Calculated properties

Task: estimate the DFT-r2SCAN result for S_O in α-Al2O3 (q = +4, off-site relaxation to a geometry resembling S_i + neighboring vacancy).
Answer: distance from S to Al (the 2nd nearest Al among the neighbors of S and of its starting site) 2.36 Å, stretching force constant between S and Al (the 2nd nearest Al among the neighbors of S and of its starting site) 6.1 eV/Å², distance from S to Al (the 3rd nearest Al among the neighbors of S and of its starting site) 2.92 Å, stretching force constant between S and Al (the 3rd nearest Al among the neighbors of S and of its starting site) 1.3 eV/Å², distance from S to Al (the 4th nearest Al among the neighbors of S and of its starting site) 3.29 Å and stretching force constant between S and Al (the 4th nearest Al among the neighbors of S and of its starting site) 0.9 eV/Å²